| formula | system | method | remark | ⁷¹Ga quadrupolar coupling constant C_Q [MHz] |
|---|---|---|---|---|
| amorphous In-Ga oxide (In:Ga = 1:2) | Ga atom (bonded to 4 O; 3.82 Å from the defect) at an O vacancy (charge 0; the missing O was bonded to 1 In and 2 Ga; nearest metals Ga at 1.5 Å, In at 1.5 Å, Ga at 2.5 Å, Ga at 3.3 Å and In at 3.4 Å) | HSE06 on r²SCAN geometries | such values missed their lab check; a learned potential made the glass | 11.0 |
| a-In–Ga–Zn–O with cation ratio In:Ga:Zn = 1:4:1 | Ga atom (bonded to 4 O; 3.58 Å from the defect) at an O vacancy (charge +2; the missing O was bonded to 2 Ga and 1 Zn; nearest metals Ga at 2.1 Å, Ga at 2.4 Å, Ga at 2.8 Å, Ga at 3.0 Å and Zn at 3.2 Å) | HSE06 on r²SCAN geometries | such values missed their lab check; a learned potential made the glass | 17.6 |